An O atom (neighbours In at 2.08 Å (which has 5 O), In at 2.16 Å (5 O), In at 2.23 Å (5 O), In at 2.24 Å (4 O); 2.61 Å from the defect) at an O vacancy (charge 0; the missing O was bonded to 4 In; nearest metals In at 1.7 Å, In at 2.0 Å, In at 2.3 Å, In at 2.7 Å and In at 3.4 Å) in amorphous-phase In2O3 (1 eV broadening, energy scale calibrated to ZnO's measured peak) was studied in r²SCAN with a full core hole (remark: not checked against measurements; a learned potential made the glass), where its O K-edge XAS peak cross-section (1st of 4 peaks) equals 1.30 Mb, its O K-edge XAS intensity at the top of peak 2 of 4 (as a cross section) equals 0.52 Mb, its O K-edge XANES intensity at the top of peak 3 of 4 (as a cross section) equals 0.70 Mb and its oxygen K-edge X-ray absorption cross section at peak 4 of 4 equals 0.41 Mb.
Within r²SCAN with a full core hole, the mean spectrum of 8 random O atoms in amorphous In-Ga-Zn oxide (In:Ga:Zn = 1:3:2) (defect-free, quenched sample 5, 1 eV broadening, energy scale calibrated to ZnO's measured peak) (remark: not checked against measurements; a learned potential made the glass) is found to have an O K-edge XAS peak cross-section (1st of 2 peaks) of 1.08 Mb and an O K-edge XAS intensity at the top of peak 2 of 2 (as a cross section) of 0.87 Mb.
An O atom (neighbours Ga at 1.80 Å (which has 4 O), Zn at 1.93 Å (4 O), In at 2.25 Å (6 O)) in a-InGaZnO4 model prepared by cooling at 270 K/ps (defect-free, quenched sample 4, 1 eV broadening, energy scale calibrated to ZnO's measured peak) was studied in r²SCAN with half a core hole (remark: not checked against measurements; a learned potential made the glass), where its O K-edge XAS peak cross-section (1st of 5 peaks) equals 1.04 Mb, its O K-edge XAS intensity at the top of peak 2 of 5 (as a cross section) equals 0.89 Mb, its O K-edge XANES intensity at the top of peak 3 of 5 (as a cross section) equals 0.87 Mb, its oxygen K-edge X-ray absorption cross section at peak 4 of 5 equals 0.80 Mb and its oxygen K-edge X-ray absorption cross section at peak 5 of 5 equals 0.49 Mb.
Within r²SCAN with a full core hole, an O atom (neighbours Ga at 1.89 Å (which has 4 O), Ga at 1.96 Å (5 O), Ga at 2.17 Å (5 O), Ga at 2.18 Å (5 O)) in amorphous Ga-Zn-O with Ga:Zn = 2:1 (defect-free, quenched sample 2, 1 eV broadening, energy scale calibrated to ZnO's measured peak) (remark: not checked against measurements; a learned potential made the glass) is found to have an O K-edge XAS peak cross-section (1st of 3 peaks) of 1.34 Mb, an O K-edge XAS intensity at the top of peak 2 of 3 (as a cross section) of 0.65 Mb and an O K-edge XANES intensity at the top of peak 3 of 3 (as a cross section) of 0.43 Mb.